{"compound": "V6MoMn", "space_group": "P4/mmm", "method": "r²SCAN", "D_calc [g/cc]": 7.12, "energy above the convex hull of competing phases [meV/atom]": 45, "cohesive energy of the solid [eV per atom]": 4.67, "total density of states (TDOS) at E_F [per eV per atom]": 1.11}
{"compound": "Ruddlesden-Popper La2CoO4", "space_group": "I4/mmm, no. 139", "method": "r²SCAN", "D_calc [g/cc]": 7.00, "cohesive energy of the solid [eV per atom]": 6.36}
{"compound": "1T-TiTe2", "space_group": "P-3m1", "experimental value": "density = 6.24 g/cm³", "method": "r2SCAN+D4", "D_calc [g/cc]": 6.06, "total density of states (TDOS) at E_F [per eV per atom]": 0.41}
{"compound": "Fe14InSn", "space_group": "P4/mmm, no. 123", "method": "r²SCAN", "D_calc [g/cc]": 8.08, "energy above the convex hull of competing phases [meV/atom]": 138, "cohesive energy of the solid [eV per atom]": 4.30, "total density of states (TDOS) at E_F [per eV per atom]": 0.70}